MoN/o-ZrO2/MoN stack in short circuit ((001)-oriented Pca2_1 film, N-terminated (0001) electrodes), 8 cation planes thick, NiAs-type MoN strained to fit the film, abrupt single-domain model, polarization counted from cubic fluorite
functional: TASK on r2SCAN+rVV10 geometries
remark: not checked against measurements; the electrode is strained by up to 7.6%; an electrode reconstructed
E_⊥ in the film (normal to the film plane, negative if opposing P): 9.5 MV/cm

reaction CH3C* → CH3* + C* on Si-terminated TiSi(210) (axes b < c < a)
functional: rev-vdW-DF2
remark: not checked against measurements; the surface itself rearranges
ΔE of reaction with adsorbates at infinite separation: 0.90 eV

amorphous InGaZnO4 quenched at 270 K/ps, O atom (bonded to 2 Ga and 1 Zn; 3.12 Å from the defect) at an O vacancy (charge 0; the missing O was bonded to 2 In, 1 Ga and 1 Zn; nearest metals Zn at 1.8 Å, In at 1.9 Å, In at 2.7 Å, Ga at 3.3 Å and Ga at 3.5 Å)
functional: HSE06 on r2SCAN geometries
remark: such values missed their lab check; a learned potential made the glass; includes a lasting rearrangement of the glass
¹⁷O NMR quadrupolar coupling parameter C_Q: 5.47 MHz

ditantalum nitride [P-31m], manganese substitutional on tantalum, rich limits set by the pure elements or spontaneous vacancies, ignoring other compounds
functional: r²SCAN
remark: not checked against measurements
Mn impurity formation energy in the Ta-rich limit, referenced to bulk Mn: 1.22 eV
Mn impurity formation energy in the N-rich limit, referenced to bulk Mn: -0.32 eV

O on B's site beside Cl on N's site in free-standing monolayer h-BN
functional: HSE
remark: the same atoms are lower as another defect; the conduction band edge is a weakly bound state; such values missed their lab check
(1+/0) defect level below the bottom of the conduction band: 4.29 eV
(0/1−) defect level below the bottom of the conduction band: 2.36 eV

single Ca atom on freestanding 1H-TaS2 monolayer with one S vacancy in the top S layer, where it lands from above, in a periodic sheet of 47 atoms
functional: rev-vdW-DF2
E_vac − E_F on the atom's side: 4.57 eV

quartz (silica) [P3221], vacancy–magnesium defect pair (V_O–Mg_Si), in its lowest form at each charge
functional: DD-r2SCAN
remark: not checked against measurements
lowest principal elastic dipole moment at charge 0 (positive sign: defect expands the lattice): -6.6 eV
P_2 (q = 0), elastic dipole tensor eigenvalue with P_1 ≤ P_2 ≤ P_3 (positive for expansion): 3.6 eV
elastic dipole tensor, max. principal value (q = 0, > 0 for expansion): 8.1 eV

a-In-Ga-O (cation ratio In:Ga = 3:1), O atom (bonded to 2 In and 1 Ga; 3.73 Å from the defect) at interstitial H (charge -1; as a hydroxyl; nearest metals In at 2.6 Å, Ga at 2.8 Å, Ga at 2.8 Å, In at 2.9 Å and Ga at 3.0 Å)
functional: r²SCAN
remark: such values missed their lab check; a learned potential made the glass; it may ionize in a larger cell; metals trap two of the electrons, and in HSE06 such forms are almost never as stable as charge +1
¹⁷O NMR quadrupolar coupling parameter C_Q: 5.68 MHz
η_Q: 0.61

one adsorbed Ir atom on the bare (100) surface of MgO
functional: GGA-PBEsol
remark: the same calculation in r2SCAN+rVV10 missed its lab check on barriers
lowest hopping diffusion barrier: 0.661 eV

niobium arsenide [I41md], freestanding nanowire (growth direction [100], diameter 1.25 nm), 24 atoms per repeat, as Nb12As12, 300 K, current along the wire
functional: PBEsol on rescaled r2SCAN geometries
remark: not checked against measurements; partly reconstructed from the ideal cut; functionals differ widely on its moments; its moments gain little, and may vanish with more k-points
ballistic conductance: 3.91 G₀
specific ballistic conductance G_b/A: 0.251 ×10¹⁵ S/m²
area-normalized ballistic conductance relative to bulk: 4.62
σ/σ_bulk (same constant τ): 1.65

pristine Ru(0001), reaction [C2F3O2]* + HfCp(NMe2)3 → NMe2* + [C2F3O2]Hf(C5H5)(NMe2)2* (HfCp(NMe2)3 = (cyclopentadienyl)tris(dimethylamido)hafnium) at a full inhibitor layer of CF3COOH (bound by CF3COOH → C2O2F3* + ½ H2; 6.3 per nm²), 1.57 nm² cell, gas at 10 Pa
functional: transition-state theory on optB88-vdW//r2SCAN+rVV10
remark: not checked against measurements; a surface atom is drawn up, over an unknown barrier; from a constrained structure, not a true saddle; its electronic state is in doubt; the adsorbed precursor is ionized, so this holds only at about one per cell; with estimated vibrations
log10 of the rate constant from the adsorbed state in s⁻¹ at 250 °C: -69.4

wet-etch step in which H3PO4 in water breaks the Ge-O bond of the GeO2 cluster model Ge(OH)3-OGe(OH)3, 3 further explicit waters, etchant at 1 mol/L, associative path
functional: PBE0-D3(BJ)/SMD//B3LYP-D4
remark: this method missed its lab check
effective activation Gibbs energy at 25 °C (maximum rise above the lowest preceding minimum, reactants included): 33.7 kJ mol⁻¹
base-10 logarithm of the per-bond Eyring rate in s⁻¹ at 25 °C and an etchant concentration of 1 mol L⁻¹: 6.9

monoclinic β polymorph of Ga2O3 (C2/m) with O-site H doping (site fraction 2.78%, dopant density 1.6×10²¹/cm³), periodic array of neutral dopants, site beside 3 Ga (1 of them tetrahedral), at the undoped r2SCAN lattice, site symmetry m, no spin-orbit coupling
functional: LAK on r2SCAN geometries
remark: the same calculation in HSE06 missed its lab check; another form is close in energy, and other methods may prefer it; the Fermi level is uncertain
height of the Fermi level above the valence band top: 4.499 eV
shift of the absorption edge to higher energy: 1.267 eV

titanium trialuminide [I4/mmm], randomly distributed substitutional Ti on Al sites, D022 structure, 3.1 per 100 lattice sites, or 4% of the Al sites
functional: r2SCAN on PBEsol geometries
approximate relative contribution of titanium to the PDOS at E_F: 90 %
approximate relative contribution of aluminum to the PDOS at E_F: 10 %

W2N in amorphous form, melt-quenched
functional: GGA-PBEsol
remark: a learned potential made the glass
shortest N–N nearest-neighbor distance: 2.40 angstrom
shortest N–W distance: 1.89 angstrom
shortest W–W nearest-neighbor distance: 2.47 angstrom

wet-etch step in which HCl in water breaks the In-O bond of the In2O3 cluster model InF2(H2O)-OIn(OH)2(H2O), 3 further explicit waters, etchant at 1 mol/L, its parts already together, a path on which the metal first binds the new group
functional: ωB97M-V/C-PCM//B3LYP-D4
remark: this method missed its lab check; the change with temperature is unreliable; the metal has fewer neighbors than in many solids, so may react far more easily than its film; the metal may hold too few waters; ωB97M-V's barriers on metals are below measured ones; forms with a further bridge, which can be much lower, were left out
base-10 logarithm of the per-bond Eyring rate in s⁻¹ at 80 °C and a pre-associated etchant concentration of 1 mol L⁻¹: 2.9

silicon, substitutional yttrium impurity, net spin 1 μB at charge 0 and 0 μB at charge -1
functional: HSE
remark: such energies were too low in their lab check
E_em^vert (e⁻ capture, initial q = 0): 0.48 eV
vertical photoionization energy for electron emission from charge state -1: 0.76 eV
vertical photoluminescence energy for hole capture at charge -1: 0.37 eV
vertical photoionisation energy for hole release from charge state 0: 0.65 eV

wurtzite ZnO with Cd on 50% of the cation sites, stress-free, one quasi-random Zn24Cd24O48 cell
functional: HSE
remark: this method missed its lab check
computed E_gap (counting any defect levels): 1.6 eV

amorphous phase of In-Ga-Zn-O with 5:1:6 cation stoichiometry, O atom (bonded to 3 In and 1 Ga at 1.90 to 2.41 Å), defect-free, quenched sample 3
functional: r²SCAN
remark: such values missed their lab check; a learned potential made the glass
¹⁷O NMR quadrupolar coupling parameter C_Q: 2.75 MHz
η_Q: 0.15

β-Ga2O3 [C2/m], As on O's site, on the O site with 3 Ga neighbours at a mean 1.91 Å, net spin 1 μB at charge +2 and 0 μB at charge +1, in a metastable form at charge +1
functional: HSE
remark: one charge is never the lowest (negative U); the host also self-traps holes; such energies were too low in their lab check
vertical photoluminescence energy for hole capture at charge +1: 1.12 eV
vertical photoionisation energy for hole release from charge state +2: 3.31 eV

slab model of the orthorhombic Pca21 HfO2 (111) surface (free-standing, 5 cation layers), polar axis c, with 1 × (Cl⁻ added on the positive face and H⁺ added on the negative face) per 45 Å² cell
functional: one-shot HSE06 on r2SCAN+rVV10 orbitals and geometries
remark: not checked against measurements; sensitive to the arrangement of H; the k-mesh can miss a band edge
electron affinity of the P+ face measured from the bulk E_C: 2.46 eV
electron affinity of the P− face measured from the bulk E_C: 1.05 eV

a-In-Ga-O (cation ratio In:Ga = 1:1), In atom (bonded to 5 O; 3.47 Å from the defect) at an O vacancy (charge 0; the missing O was bonded to 3 Ga; nearest metals Ga at 1.5 Å, Ga at 1.7 Å, Ga at 2.5 Å, In at 3.0 Å and Ga at 3.3 Å)
functional: r²SCAN
remark: such values missed their lab check, which had only other elements; a learned potential made the glass
C_Q (e²qQ/h) of ¹¹⁵In: -201 MHz
η_Q: 0.70

gas-phase reaction [HfCl4]2 → 2 HfCl4
functional: a collision-limit estimate on PBE0-D3(BJ)
remark: not checked against measurements; at the collision or kT/h limit
upper limit of log10 k∞ (k∞ in s⁻¹) at 200 °C: 13.0

formation of Cl⁻ and neutral GaCl2(thf) by DEA to GaCl3(thf) in the gas phase, thf: tetrahydrofuran
functional: B2GP-PLYP-D3(BJ)//ωB97X-D3(BJ)
remark: not checked against measurements
thermochemical onset at 0 K: 1.00 eV